- RbInO2 in R-3m: HSE06 theoretical direct band gap 3.80 eV
- TaCdF7 in Cmcm: HSE06 theoretical direct band gap 7.25 eV
- NbO2Br in P21/m: HSE06 theoretical direct band gap 2.88 eV
- ZrNa2S3 in C2/m: HSE06 theoretical direct band gap 2.83 eV
- GaInTeO6 in P312: HSE06 theoretical direct band gap 3.56 eV
- Bi2RbBr7 in P-1: HSE06 theoretical direct band gap 3.74 eV
- Ca3H2CO4 in C2: r²SCAN theoretical direct band gap 4.09 eV
- PbSbO3Cl in R-3: HSE06+D3 theoretical direct band gap 4.12 eV, mass density 5.96 g/cc, energy above the lowest-energy combination of other phases 50 meV per atom